According to DFT (r2SCAN), ScAgHfS4 (space group Imma) has a hole effective mass mh* harmonically averaged over directions of 0.407 m_e. At the DFT (r2SCAN) level, palmierite-type Sr3V2O8 ((10-10)-plane biaxial strain: -1%) (remark: doubtful) shows a hole effective mass mh* harmonically averaged over directions of 2.087 m_e. At the r2SCAN+D3(BJ) level, C22H24Te4 (space group P-1) shows a hole effective mass mh* harmonically averaged over directions of 3.479 m_e. At the HSE06+D3 level, Mg2CdBr6 (space group C2/m) (remark: doubtful) shows a hole effective mass mh* harmonically averaged over directions of 1.001 m_e. At the rVV10 level, C10H8N2 (space group P21/c) (uniaxial strain ∥ [001]: +1%) (remark: doubtful) shows a hole effective mass mh* harmonically averaged over directions of 3.736 m_e. According to AK13, ZrGeO4 (space group P4/nbm) ((001) plane strained biaxially by +2%, remaining dimensions unchanged) (remark: doubtful) has a hole effective mass mh* harmonically averaged over directions of 2.692 m_e. At the DFT (r2SCAN) level, MgZn4S3Te2 (space group R3m) shows a hole effective mass mh* harmonically averaged over directions of 0.417 m_e. According to DFT (r2SCAN), NaAs3O4I2 (space group Amm2) (at 2 GPa) has a hole effective mass mh* harmonically averaged over directions of 0.550 m_e. At the DFT (LDA) level, a two-dimensional structure of AgAs2BiSe6 (same cell size and shape as AgP2BiSe6) shows a hole effective mass mh* harmonically averaged over directions of 0.197 m_e. According to DFT (r2SCAN), La5AgS8 (space group I-4) ((100)-plane biaxial strain: +0.8%) (remark: doubtful) has a hole effective mass mh* harmonically averaged over directions of 1.115 m_e. According to vdW-DF3-opt2, C16H12O2Se9 (space group P-1) has a hole effective mass mh* harmonically averaged over directions of 1.633 m_e. According to DFT-PBEsol, Lu4Si3GeO14 (space group R-3m) has a hole effective mass mh* harmonically averaged over directions of 1.409 m_e. According to DFT (r2SCAN), Tl2TeO4 (space group I4/mmm) has a hole effective mass mh* harmonically averaged over directions of 0.880 m_e, a Hill shear modulus of 22.89 GPa, a polycrystalline Young's modulus (Hill) of 59.33 GPa, a second-order elastic constant C11 of 186.2 GPa and a second-order elastic constant C12 of 11.38 GPa. At the r2SCAN+D3(BJ) level, AuPS2 (space group Pm) (remark: doubtful) shows a hole effective mass mh* harmonically averaged over directions of 0.820 m_e. According to DFT (r2SCAN), BiTaO4 (space group I41/amd) has a hole effective mass mh* harmonically averaged over directions of 0.746 m_e, a Hill shear modulus of 35.76 GPa, a polycrystalline Young's modulus (Hill) of 98.12 GPa, a second-order elastic constant C11 of 221.0 GPa and a second-order elastic constant C12 of 59.25 GPa. According to DFT-PBEsol, Ag2ZnSiSSe3 (space group Cm) (+2.4% biaxial strain in the (001) plane) (remark: doubtful) has a hole effective mass mh* harmonically averaged over directions of 0.352 m_e. According to optPBE-vdW, Pb2ScBiO6 (space group R-3) (uniaxial strain ∥ [0001]: -0.75%) (remark: doubtful) has a hole effective mass mh* harmonically averaged over directions of 1.598 m_e. According to rev-vdW-DF2, Lu2S3 (space group R-3m) ((0001)-plane biaxial strain: +1%) has a hole effective mass mh* harmonically averaged over directions of 0.756 m_e, an elastic strain energy of 1.685 meV/atom and a mean in-plane stress σ∥ (positive = tensile) of 1.200 GPa. At the DFT (LDA) level, PSnF7 (space group P-1) (remark: doubtful) shows a hole effective mass mh* harmonically averaged over directions of 3.211 m_e. At the vdW-DF2 level, SrNb2O6 (space group P-31m) ((0001) plane strained biaxially by -2.4%, remaining dimensions unchanged) (remark: doubtful) shows a hole effective mass mh* harmonically averaged over directions of 3.617 m_e. At the TASK level, brownmillerite Ba2In2O5 (uniaxial strain ∥ [010]: +2%) (remark: doubtful) shows a hole effective mass mh* harmonically averaged over directions of 0.779 m_e. According to mBEEF, Sn2TiO4 (space group P42/mbc) (-3% uniaxial strain along [110]) has a hole effective mass mh* harmonically averaged over directions of 0.872 m_e. At the DFT (r2SCAN) level, Li2HgSiS2Se2 (space group Aem2) shows a hole effective mass mh* harmonically averaged over directions of 0.693 m_e and a total energy with respect to the Fmm2-ordered phase of 5.436 meV/atom. At the DFT (r2SCAN) level, ZnCdSi2As4 (space group I-4) shows a hole effective mass mh* harmonically averaged over directions of 0.203 m_e. According to DFT (r2SCAN), NaCdAsO4 (space group I-4) (same cell size and shape as NaZnAsO4) (remark: doubtful) has a hole effective mass mh* harmonically averaged over directions of 2.535 m_e. At the DFT (r2SCAN) level, CuAl2AsSe2 (space group I-4m2) (same cell size and shape as CuAl2PSe2) shows a hole effective mass mh* harmonically averaged over directions of 0.454 m_e. At the r2SCAN+rVV10 level, CaB2F8 (space group P-3m1) (-0.8% biaxial strain in the (0001) plane) (remark: doubtful) shows a hole effective mass mh* harmonically averaged over directions of 6.825 m_e. At the DFT-PBEsol level, K3AsP2 (space group C2/c) (uniaxial strain ∥ [100]: +0.8%) (remark: doubtful) shows a hole effective mass mh* harmonically averaged over directions of 2.583 m_e. At the DFT-PBEsol level, PbCdS2 (space group I-42d) shows a hole effective mass mh* harmonically averaged over directions of 1.594 m_e. At the GLLB-SC level, cotunnite (PbCl2) (space group Pnma) (+0.75% shear strain between [010] and [100]) shows a hole effective mass mh* harmonically averaged over directions of 2.115 m_e. At the DFT (r2SCAN) level, Cu4InGaAl2S8 (space group Amm2) (uniaxial strain ∥ [100]: +2%) shows a hole effective mass mh* harmonically averaged over directions of 0.607 m_e, an elastic strain energy of 2.335 meV/atom and an applied uniaxial stress (σ > 0 for tension) of 2.045 GPa. According to DFT (LDA), C6H5BrN2 (space group P-1) (P = 4 GPa) (remark: doubtful) has a hole effective mass mh* harmonically averaged over directions of 4.849 m_e.